Simulation summary

1. hafnium titanate (Pnc2), neutral hafnium-site vacancy, 24-atom cell: DFT-PBEsol mean outward NN displacement Δr around the defect 0.171 Å, maximum change in position of a host atom 0.359 Å
2. Ti3GeO8 (P2), neutral antisite germanium on the titanium sublattice (site 1 of 3), 24-atom cell: DFT-HSE06 mean outward NN displacement Δr around the defect -0.039 Å, maximum change in position of a host atom 0.051 Å
3. Ga3Al2N2P3 (I-4m2), neutral antisite nitrogen on the phosphorus sublattice (next to 4 Ga), 50-atom cell: DFT-HSE06 mean outward NN displacement Δr around the defect -0.293 Å, maximum change in position of a host atom 0.341 Å
4. Y2Pt4Ge3Si (P-4m2), neutral antisite silicon on the platinum sublattice (site 2 of 3), 30-atom cell: DFT-r2SCAN mean outward NN displacement Δr around the defect 0.037 Å, maximum change in position of a host atom 0.326 Å